Mg dopant at a symmetric tilt grain boundary in bcc Mo (Σ17, boundary plane (530), rotation axis [001]), sitting substitutionally on Mo positions, solute excess counted as 1.15 solute atoms per nm²; r2SCAN + Landauer transport (remark: this method missed its lab check on pure metals' clean boundaries; may not be converged); specific resistance added to the clean boundary's 0.073 fΩ m²; specific resistance 0.934 fΩ m²; mean electron reflection probability 52.8 %; Landauer conductance per area 0.5652 ×10¹⁵ S/m²
diamond cubic Si (Fd-3m, #227), selenium–oxygen defect pair (Se_Si–O_i), charge +1, spin 1/2, about Cs symmetry, nucleus: Se with 4 Si at 2.43 to 2.59 Å, part of the defect, 2.59 Å from the atom with the most spin; r2SCAN on HSE06 geometries (remark: probably depends on the cell's size); net spin on the atom (in its Voronoi cell) 0.021 electrons
ferroelectric Ta2Bi2SrO9, tantalum-site cadmium, μ_i = μ_i(pure element) for every species; rev-vdW-DF2 with HSE06 band edges (remark: not checked against measurements); formation energy with Fermi level in mid gap 9.11 eV; most stable charge with Fermi level in mid gap -3 e
hexagonal YAl3 (P6_3/mmc, #194), nitrogen–vacancy defect pair (N_i–V_Y), in a hole beside the vacant site; r2SCAN + defect scattering theory (remark: not checked against measurements); residual resistivity in the dilute limit (averaged over directions) 65.7 μΩ cm per at.%; residual resistivity in the dilute limit (along a) 86.5 μΩ cm per at.%; residual resistivity in the dilute limit (along c) 24.0 μΩ cm per at.%
4H-SiC, titanium–fluorine defect pair (Ti_Si–F_i), 4H polytype, charge 0, spin 1/2, on the quasi-cubic site of Si, about Cs symmetry, nucleus: C with 4 Si at 1.88 to 1.90 Å, 5.05 Å from the atom with the most spin; r2SCAN on HSE06 geometries (remark: this charge is never the stable one); net spin on the atom (in its Voronoi cell) 0.011 electrons
rutile GeO2:F (P42/mnm) with F_O on 2.08% of O sites, 1.5×10²¹ cm⁻³, periodic dopants in charge state q = 0, undoped lattice parameters from r2SCAN, w/o SOC; LAK on r2SCAN geometries (remark: the same calculation in HSE06 missed its lab check); optical effective mass along c (undoped host with as many electrons in rigid bands) 0.429 m_e; optical effective mass perpendicular to c (undoped host with as many electrons in rigid bands) 0.527 m_e
amorphous In-Ga oxide (In:Ga = 3:1), O atom (bonded to 3 In; 2.91 Å from the defect) at an O vacancy holding one H (charge -1; as H on metal; the missing O was bonded to 3 In and 1 Ga; nearest metals Ga at 1.7 Å, In at 1.9 Å, In at 2.4 Å, In at 2.5 Å and In at 3.6 Å); DFT (r2SCAN) (remark: not checked against measurements; a learned potential made the glass; it may ionize in a larger cell; metals trap two of the electrons, and in HSE06 such forms are almost never as stable as charge +1; without the cell's charged background, about 0.2 eV higher per unit of positive charge; with the core hole its sign may differ); initial-state O 1s binding-energy shift (relative to its element's mean in the defect-free film) -0.38 eV; initial-state O 1s binding-energy shift (relative to the same atom without the defect) -0.24 eV
bare RuO2(110), ordered monolayer of the thiol C6H6S (R-SH → RS* + H*, R = phenyl, H* on a surface anion), 5.1 molecules per nm², 2 per cell; rev-vdW-DF2 (remark: this kind of calculation missed its lab check; r2SCAN+rVV10's magnetism here may be an artefact; without spin, though the layer may be magnetic); monolayer thickness (from the uncoated surface's top atom to the molecules', not counting H) 5.1 Å
Al0.5Ga0.5N(0001) that is otherwise H-covered, reaction CH3* + H* → CH4(g) (recombinative desorption) at two neighbouring top atoms (Ga-CH3 and Ga-H), θ(H) = 3/4 of atop sites, 1.02 nm² surface cell; r2SCAN+rVV10 (remark: one random arrangement of the alloy); change in the cell's outward dipole (at the transition state, from the surface before the step) 0.20 e Å; change in the cell's outward dipole (after the step, with any gaseous product gone, from the surface before the step) -0.03 e Å
monoclinic HfO2 (P21/c), Sn on Hf's site next to Y on Hf's site, in its lowest form at each charge; DD-r2SCAN (remark: not checked against measurements); transition level above valence band (0/-1) 1.09 eV; pressure coefficient of the transition level's height above the valence band (0/-1) -4 meV/GPa; pressure coefficient of the transition level's depth below the conduction band (0/-1) 12 meV/GPa
amorphous Ga-Zn oxide (Ga:Zn = 1:1), O atom (neighbours Ga at 1.86 Å (which has 4 O), Ga at 1.98 Å (5 O), Zn at 2.01 Å (4 O), Zn at 2.18 Å (5 O); 3.94 Å from the defect) at interstitial H (charge -1; as H on metal; nearest metals Zn at 1.6 Å, Zn at 1.7 Å, Ga at 3.2 Å, Ga at 3.2 Å and Ga at 3.5 Å); HSE06 ΔSCF on r2SCAN geometries (remark: not checked against measurements; a learned potential made the glass; usually not the lowest form at this charge; includes a lasting rearrangement of the glass; without the cell's charged background, about 0.2 eV higher per unit of positive charge); core-level O 1s binding-energy shift (relative to its element's mean in the defect-free film) -0.05 eV
AlCl3* → AlCl2* + Cl* on Br-precovered, Al-terminated Al3Ti(110) (8.6 Br/nm²), lateral cell area: 1.4 nm²; harmonic transition-state theory on optB88-vdW//rev-vdW-DF2 (remark: the same calculation in rev-vdW-DF2 missed its lab check on clean surfaces' barriers; the surface itself rearranges; the layer has a lower arrangement that the search missed; the layer rearranges into a higher form than its reference, and a lower one may exist; may include a further rebuilding of the surface; only an estimate, as no saddle converged; may be too fast, as any rise to the separated fragments isn't counted); log10 of the forward rate constant in s⁻¹ (200 °C) 0.6; log10 of the forward rate constant in s⁻¹ (300 °C) 2.5; log10 of the forward rate constant in s⁻¹ (400 °C) 3.9
triclinic ordered GeSe0.25S0.75 (P-1, #2), germanium-site niobium, ordered alloy, Wyckoff position 2i, CN = 3 (S), d_avg = 2.44 Å, Δμ = 0 relative to the pure elements; hybrid DFT (HSE06) (remark: a hybrid suits this metal reservoir poorly; not checked against measurements); formation energy with Fermi level at valence band top (charge -2) 2.52 eV
orthorhombic Ni2Si (Pnma, #62), solute Ir atoms, rich limits from the elemental reference phases or the onset of spontaneous vacancy formation, neglecting secondary compound phases; RPBE on r2SCAN geometries (remark: not checked against measurements; the whole cell distorts, so it may depend on the cell's size; this route is in doubt); equilibrium activation energy of diffusion as an interstitial, from its most stable site (Ni-rich) 4.25 eV; equilibrium activation energy of diffusion as an interstitial, from its most stable site (Si-rich) 5.02 eV
TiCpCl3 adsorbed on Si/Ti-terminated Ti5Si3(0001); rev-vdW-DF2 (remark: this method missed its lab check; the program warned about an electronic state); adsorption energy (negative if bound) -2.57 eV; formation energy (against Ti(s), CH4(g), HCl(g) and H2(g)) -1.42 eV
rutile (TiO2), oxygen-site phosphorus; DFT (r2SCAN) (remark: this charge state isn't settled); displacement of the P atom from the lattice site (charge +7) 1.68 Å
WC (P-6m2), Ti migration by the vacancy mechanism, on W's site, paired with a vacancy of W; RPBE on r2SCAN geometries (remark: the same calculation in r2SCAN missed its lab check; may not be converged with the cell's size); activation energy of diffusion at a fixed vacancy concentration 3.37 eV
near-interface Si dangling bond with three Si back-bonds at HfSiO4/Si(001), 0.5 Å into the Si from interface 2, the lower (001) face of Si against HfSiO4, total charge 0, reaction: Si-H + HF → Si-F + H2; DFT (r2SCAN) (remark: one path at one site in one model; only H's modes are counted; not checked against measurements); zero-point correction to the forward barrier (with hydrogen) -0.124 eV; zero-point correction to the forward barrier (with deuterium) -0.087 eV; zero-point correction to the reverse barrier (with hydrogen) 0.010 eV; zero-point correction to the reverse barrier (with deuterium) 0.007 eV; zero-point correction to the reaction energy (with hydrogen) -0.134 eV; zero-point correction to the reaction energy (with deuterium) -0.095 eV
a-Ga-Zn-O (cation ratio Ga:Zn = 5:1), O atom (bonded to 3 Ga and 1 Zn; 3.50 Å from the defect) at interstitial H (charge +1; as a hydroxyl; nearest metals Ga at 2.4 Å, Ga at 2.4 Å, Ga at 2.6 Å, Zn at 2.7 Å and Zn at 3.1 Å); DFT (r2SCAN) (remark: not checked against measurements; a learned potential made the glass; without the cell's charged background, about 0.2 eV higher per unit of positive charge; with the core hole its sign may differ); initial-state O 1s binding-energy shift (relative to its element's mean in the defect-free film) 0.93 eV; initial-state O 1s binding-energy shift (relative to the same atom without the defect) 0.19 eV
a-InGaZnO (In:Ga:Zn = 1:2:1), O atom (bonded to 1 In and 2 Ga; 3.77 Å from the defect) at interstitial H (charge -1; as a hydroxyl; nearest metals Ga at 2.3 Å, Ga at 2.4 Å, In at 2.5 Å, Ga at 2.6 Å and In at 2.9 Å); LAK on r2SCAN geometries (remark: such values missed their lab check; a learned potential made the glass; metals trap two of the electrons, and in HSE06 such forms are almost never as stable as charge +1; includes a lasting rearrangement of the glass); quadrupole coupling C_Q of ¹⁷O 4.79 MHz
a-In-Zn-O (cation ratio In:Zn = 1:3), O atom (neighbours Zn at 1.96 Å (which has 4 O), Zn at 2.01 Å (4 O), Zn at 2.12 Å (5 O), In at 2.13 Å (5 O)), undefected host, quenched structure no. 7, broadening width 1 eV, energies corrected to reproduce the experimental peak in ZnO; r2SCAN with a full core hole (remark: such values missed their lab check; a learned potential made the glass); onset of the O K-edge absorption (where the cross-section reaches 0.25 Mb) 531.70 eV; centroid of the O K-edge absorption (over 528 to 548 eV) 538.28 eV; peak energy of the O K-edge absorption (the only peak) 535.5 eV
In2O3 in the amorphous state, O atom (neighbours In at 2.10 Å (which has 6 O), In at 2.11 Å (6 O), In at 2.23 Å (6 O), In at 2.32 Å (6 O)), undefected host, quenched structure no. 5, broadening width 1 eV, energies corrected to reproduce the experimental peak in ZnO; r2SCAN with half a core hole (remark: not checked against measurements; a learned potential made the glass); peak cross-section of the O K-edge absorption (1st of 2 peaks) 0.96 Mb; peak cross-section of the O K-edge absorption (2nd of 2 peaks) 1.22 Mb
monoclinic β-Ga2O3 (C2/m) with 4.17% of the Ga atoms replaced by Te (1.6×10²¹ cm⁻³), charge-neutral periodic doping, site bonded to 6 oxygen atoms, cell fixed to the undoped r2SCAN lattice, dopant site symmetry m, no spin-orbit interaction; TASK on r2SCAN geometries (remark: not checked against measurements; another form is close in energy, and other methods may prefer it); shift of the valence band edge on doping (aligned at the host's cores) -0.032 eV; spectral weight kept by the valence band edge 92 %; share of the valence band edge on Te 0.1 %; spin splitting of the valence band edge (minority minus majority) 0.015 eV
reaction Hf(HN(CH3)2)(N(CH3)2)2N* → Hf(N(CH3)2)2N* + HN(CH3)2* on Hf/N-terminated HfN(100); harmonic transition-state theory on rev-vdW-DF2 (remark: this method missed its lab check on barriers; no saddle, and the path may rise further); log10 of the forward rate constant in s⁻¹ (200 °C) 4.3; log10 of the forward rate constant in s⁻¹ (300 °C) 6.1; log10 of the forward rate constant in s⁻¹ (400 °C) 7.4; log10 of the backward rate constant in s⁻¹ (300 °C, per site at unit coverages) 6.8